Simulation summary

Task: estimate the r2SCAN+rVV10 result for intermetallic BaBi3 in C2/m (remark: metallic, and in good metals electrons carry most of the heat).
Answer: B/G ratio 1.79, longitudinal acoustic velocity 2.51 km/s, sound velocity v_T (shear mode) 1.42 km/s, v_m 1.58 km/s, characteristic Debye temperature Θ 141 K and minimum lattice contribution to the thermal conductivity 0.27 W m-1 K-1

Task: estimate the r2SCAN+rVV10 result for Tl2PaPuSe4 in P2/m.
Answer: magnitude of the Pa spin magnetic moment with spin-orbit coupling 1.06 Bohr magnetons and magnitude of the Pu spin magnetic moment with spin-orbit coupling 4.85 Bohr magnetons